Simulation summary

Compound & Space group & Functional & Remark & Result \\
\hline
barium platinum silicide BaPtSi & P213 & r2SCAN, for the best-conducting or the mean polarisation & above a zero of ε1 at 0.51 eV that is too damped to count & energy of the lowest plasmon for the best-conducting or the mean polarisation 12.31 eV \\
La2CF & Fd-3m & r2SCAN meta-GGA & - & volume 19.6 Å³ per atom \\
yttrium tribromide & P63/m & r2SCAN+rVV10 & - & net magnetic moment 0.00 μB per atom \\
yttrium germanide YGe2 & I41/amd & r2SCAN meta-GGA & - & density 5.96 g/cm³; states at Fermi level 0.35 per eV per atom \\
cesium gold hydride CsAuH2 & I4/mcm & r2SCAN+rVV10 & - & change of the mean refractive index with pressure 67.35 10⁻³ per GPa; largest stress-optic coefficient 92.5 per TPa; largest acousto-optic figure of merit for longitudinal sound 298.58 10⁻¹⁵ s³/kg; largest Brillouin figure n⁷p²/ρv 1108.4 10⁻⁹ m² s/kg \\
mercury gold niobium fluoride Hg2AuNbF6 & P-31m & vdW-DF3-opt2 & - & net magnetic moment 0.00 μB per atom \\
Li2GeN2 & I-42d & r2SCAN meta-GGA & - & volume 10.0 Å³ per atom \\
Cr2SeS & C222 & r2SCAN meta-GGA & - & calculated band gap 0.92 eV \\
sodium aluminum germanide NaAl2Ge & I4/mmm & r2SCAN meta-GGA & - & formation energy -0.15 eV per atom \\
cesium heptafluoroxenate(VI) & P213 & HSE06 hybrid DFT & - & calculated least direct gap 4.90 eV; calculated band gap with spin-orbit coupling 4.33 eV \\
RbIn3Sn intermetallic & I4mm & r2SCAN meta-GGA & - & volume 31.8 Å³ per atom \\
Na2Li3Hg2Bi5 intermetallic & P3m1 & r2SCAN+rVV10 & - & volume 25.6 Å³ per atom \\
LiKSiAs2 & I-4m2 & r2SCAN meta-GGA & - & formation energy -0.52 eV per atom \\
cadmium monochloride & P21/m & r2SCAN+rVV10 & - & density 4.51 g/cm³; cohesive energy 2.31 eV/atom \\
BaLi2SiS4 & I-42m & r2SCAN meta-GGA & - & volume 22.0 Å³ per atom \\
Hg3I & Fdd2 & r2SCAN+rVV10 & - & width of the hyperbolic range of photon energy 0.58 eV; chroma C* 1; lightness L* 67; redness a* 1; yellowness b* 1; least plasma energy over polarisations 1.61 eV \\